Simulation summary

* orthorhombic Fe2AgSbTe4 (Aem2, orthorhombic): DFT (PBEsol) (remark: not the ground state) atomic volume 28.8 Å^3/atom
* tetragonal AlCd4Ca5 (P4/mmm, tetragonal): DFT (PBEsol) atomic volume 26.4 Å^3/atom
* orthorhombic ordered LaCuAl0.5In0.5Ga2 (Pmm2, orthorhombic), +1.5% biaxial strain parallel to (100): MACE-MPA-0 (machine-learned potential) atomic volume 20.7 Å^3/atom
* hexagonal Ag5Ta (P-62m, hexagonal): PET-OMat-S (machine-learned potential) atomic volume 17.5 Å^3/atom
* orthorhombic Cu3Pd2Co2 (Imm2, orthorhombic), -1% axial strain in the [100] direction: EAM (force field) atomic volume 12.6 Å^3/atom
* monoclinic MnCr2NbO8 (Cm, monoclinic): r2SCAN meta-GGA atomic volume 11.6 Å^3/atom
* orthorhombic ordered In0.2Ga0.8P0.6Sb0.4 (Imm2, orthorhombic), -0.8% axial strain in the [001] direction: DFT (PBEsol) atomic volume 24.2 Å^3/atom
* monoclinic Zn2Ag3CuSr4 (Cm, monoclinic), +2% biaxial strain parallel to (001): DFT (PBEsol) atomic volume 26.3 Å^3/atom